{"formula": "tetragonal CuMnAs(001) on orthorhombic Sb2S3(100)", "xc": "r²SCAN+rVV10", "shortest interatomic distance across the interface [angstrom]": 2.26, "interface dipole [eV]": -0.279}
{"formula": "Pnma GdGaO3(001) on I-42d CuInS2(110)", "xc": "r²SCAN+rVV10", "work of separation [J/m2]": 1.30, "shortest interatomic distance across the interface [angstrom]": 2.17, "interface dipole [eV]": -0.789}